Crystal & System & Functional & Remark & Base-10 logarithm of the per-site reverse rate constant in s⁻¹ at 300 °C and unit coverages \\
\hline
reaction Ru(Me-amd)(CO)* → Ru(CO)* + Me-amd* on Ru(10-11) & Me-amd: N,N'-dimethylacetamidinate & harmonic transition-state theory on r2SCAN+rVV10//rev-vdW-DF2 & the same calculation in rev-vdW-DF2 missed its lab check on barriers & 6.9 \\